r2SCAN+rVV10 with independent particles and G0W0's gap, at long wavelengths predicts that rhombohedral perovskite cesium tribromogermanate (gap: G0W0, wavelength: 1550, thickness: 500) has a long-wavelength refractive index (IPA) of 2.15 and a long-wavelength birefringence in the independent-particle approximation of 0.022. r2SCAN with independent particles and HSE06's gap, at long wavelengths predicts that ZnAl2S4 (zinc aluminum sulfide) [R-3m, No. 166] (gap: HSE06, wavelength: 589, thickness: 500) has a long-wavelength refractive index (IPA) of 2.26 and a long-wavelength birefringence in the independent-particle approximation of 0.062. r2SCAN with independent particles and HSE06's gap, at long wavelengths predicts that KPO3 [P21/c] (gap: HSE06, wavelength: 589, thickness: 500) has a long-wavelength refractive index (IPA) of 1.53 and a long-wavelength birefringence in the independent-particle approximation of 0.021. When KPO3 (amorphous) is measured, the refractive index is 1.474 (at 546.1 nm). r2SCAN+rVV10 with independent particles and r2SCAN+rVV10's gap, at long wavelengths gives CsCuTiSe3 [Cmc21] (gap: own, wavelength: 589, thickness: 500) a long-wavelength refractive index (IPA) of 3.21 and a long-wavelength birefringence in the independent-particle approximation of 0.831.